IrIn2 (I4/mcm), (101) surface plane, film thickness 8.5 Å | PBEsol | workfunction 4.5 eV
CoAsO4 (Pnc2), germanium at the arsenic position (Ge_{As}), 1 of 4 replaced | HSE06 (remark: doubtful) | calculated maximum bandgap in the neighbourhood of the Fermi energy 1.523 eV
ZrPbO4 (I41md) | PBEsol (remark: without LO-TO splitting) | highest-frequency Γ mode without LO–TO splitting 717 cm^-1
Ga3AlP2Sb2 (Cmm2), tin at the gallium position (Sn_{Ga}) (site 2 of 2), 1 of 12 replaced | r²SCAN | lattice parameter a 8.323 Å | unit cell dimension b 8.218 Å | c 5.823 Å | avg. dopant–NN distance (4 neighbors) 2.683 Å | atomic volume change ΔΩ/Ω0 2.028 %
V5Mo4Rh (P4/mmm) | HSE06 | calculated bandgap 0.0 eV
YCuBi2 (P4/nmm), (100) surface plane, film thickness 4.5 Å | BLYP (remark: doubtful: the gap is so narrow that the bands may be crossed or inverted) | calculated bandgap 0.0 eV
La2NiIn10 (I4/mmm), neutral indium on the lanthanum site (In_{La}), 26-site supercell, all Δμ = 0 relative to the elemental phases | MACE-MPA-0 (machine-learned potential) | E_form 2.2 eV
Ga3AlN2Sb2 (P1), neutral antimony on the gallium site (Sb_{Ga}) (site 6 of 6), 32-site supercell, all Δμ = 0 relative to the elemental phases | HSE06 (remark: doubtful: it includes the strain energy of another functional's geometry) | E_form 2.1 eV